First-principles data

At the DFT (r2SCAN) level, Ga on P's site in zinc-blende GaP (F-43m) (charge -2, atom: P with 4 Ga at 2.33 to 2.39 Å, 3.9 Å from the defect) shows a ground-state Bader charge of P of -0.80 e and a Δq$_{Bader}$(P) relative to the pristine bulk of 0.00 e.